Relaxed structures from a DFT study of Ga at the (10-11)[1-210] symmetric tilt grain boundary in hcp Ru

They can include metastable forms and reference structures, such as a clean host or a free molecule. Learned potentials proposed many of the starting structures, and made any amorphous part.

A slab (GaRu140), relaxed in r2SCAN with the first 20 atoms held:
141
Lattice="6.7603 -4.8633 0 6.7603 4.8633 0 0 0 39.89" pbc="T T F"
Ru 7.432 -4.081 17.035
Ru 3.376 0.782 17.035
Ru 6.08 0.782 17.035
Ru 8.784 0.782 17.035
Ru 11.488 0.782 17.035
Ru 6.08 -2.662 18.92
Ru 8.784 -2.662 18.92
Ru 2.024 -0.418 18.92
Ru 4.728 -0.418 18.92
Ru 7.432 -0.418 18.92
Ru 10.136 -0.418 18.92
Ru 12.84 -0.418 18.92
Ru 4.728 2.201 18.92
Ru 7.432 2.201 18.92
Ru 10.136 2.201 18.92
Ru 7.432 -4.086 20.806
Ru 3.376 0.777 20.806
Ru 6.08 0.777 20.806
Ru 8.784 0.777 20.806
Ru 11.488 0.777 20.806
Ru 2.02 -0.72 6.502
Ru 4.724 -0.72 6.502
Ru 7.429 -0.72 6.502
Ru 10.133 -0.72 6.502
Ru 6.076 4.144 6.502
Ru 4.723 -3.377 6.782
Ru 7.428 -3.377 6.782
Ru 3.371 1.486 6.782
Ru 6.075 1.486 6.782
Ru 8.78 1.486 6.782
Ru 3.371 -1.842 8.439
Ru 6.075 -1.842 8.439
Ru 8.78 -1.842 8.439
Ru 4.723 3.021 8.439
Ru 7.427 3.021 8.439
Ru 2.019 0.395 8.764
Ru 4.723 0.395 8.764
Ru 7.427 0.395 8.764
Ru 10.131 0.395 8.764
Ru 12.835 0.395 8.764
Ru 4.724 -2.986 10.514
Ru 7.428 -2.986 10.514
Ru 3.372 1.877 10.514
Ru 6.076 1.877 10.514
Ru 8.78 1.877 10.514
Ru 3.373 -0.742 10.853
Ru 6.077 -0.742 10.853
Ru 8.781 -0.742 10.853
Ru 11.485 -0.742 10.853
Ru 7.429 4.121 10.853
Ru 6.077 -4.109 12.552
Ru 2.021 0.754 12.552
Ru 4.725 0.754 12.552
Ru 7.429 0.754 12.552
Ru 10.134 0.754 12.552
Ru 4.725 -1.866 12.903
Ru 7.43 -1.866 12.903
Ru 10.134 -1.866 12.903
Ru 6.077 2.998 12.903
Ru 8.782 2.998 12.903
Ru 0.67 -0.381 14.625
Ru 3.374 -0.381 14.625
Ru 6.078 -0.381 14.625
Ru 8.782 -0.381 14.625
Ru 11.486 -0.381 14.625
Ru 6.079 -2.997 14.941
Ru 8.783 -2.997 14.941
Ru 4.727 1.866 14.941
Ru 7.431 1.866 14.941
Ru 10.135 1.866 14.941
Ru 4.727 -1.507 16.641
Ru 7.431 -1.507 16.642
Ru 10.135 -1.507 16.642
Ru 6.079 3.356 16.642
Ru 8.783 3.356 16.642
Ru 4.727 -1.509 21.198
Ru 7.431 -1.508 21.198
Ru 10.135 -1.509 21.198
Ru 6.079 3.355 21.198
Ru 8.783 3.355 21.199
Ru 6.08 -2.999 22.897
Ru 8.783 -2.999 22.897
Ru 4.727 1.864 22.897
Ru 7.431 1.864 22.898
Ru 10.136 1.863 22.898
Ru 0.67 -0.382 23.218
Ru 3.374 -0.382 23.218
Ru 6.078 -0.382 23.219
Ru 8.783 -0.382 23.219
Ru 11.487 -0.382 23.219
Ru 4.726 -1.87 24.939
Ru 7.43 -1.87 24.939
Ru 10.135 -1.87 24.939
Ru 6.079 2.994 24.938
Ru 8.782 2.994 24.938
Ru 6.078 -4.112 25.284
Ru 7.43 0.749 25.284
Ru 2.022 0.751 25.284
Ru 4.726 0.75 25.285
Ru 10.133 0.75 25.285
Ru 3.374 -0.741 26.991
Ru 6.08 -0.743 26.994
Ru 8.78 -0.743 26.994
Ru 11.486 -0.741 26.991
Ru 7.43 4.121 26.988
Ru 4.725 -2.985 27.336
Ru 7.429 -2.985 27.334
Ru 3.373 1.878 27.336
Ru 6.076 1.874 27.337
Ru 8.782 1.874 27.337
Ru 2.018 0.384 29.036
Ru 4.723 0.384 29.041
Ru 7.429 0.379 29.047
Ru 10.136 0.384 29.041
Ru 12.841 0.384 29.036
Ru 3.369 -1.858 29.376
Ru 6.079 -1.864 29.391
Ru 8.778 -1.864 29.391
Ru 4.728 3.005 29.376
Ru 7.429 2.999 29.382
Ru 4.714 -3.344 31.114
Ru 7.428 -3.349 31.141
Ru 3.381 1.519 31.114
Ru 6.078 1.53 31.109
Ru 8.778 1.53 31.108
Ru 2.022 -0.718 31.447
Ru 6.075 4.145 31.447
Ru 4.741 -0.711 31.459
Ru 7.428 -0.712 31.475
Ru 10.115 -0.711 31.458
Ru 6.055 -2.292 33.135
Ru 8.803 -2.293 33.136
Ru 3.368 -2.238 33.103
Ru 4.729 2.626 33.102
Ru 7.428 2.617 33.113
Ru 0.669 0.368 33.401
Ru 3.384 0.398 33.387
Ru 6.029 0.441 33.431
Ru 8.826 0.442 33.431
Ru 11.473 0.398 33.387
Ga 7.429 -1.09 34.861
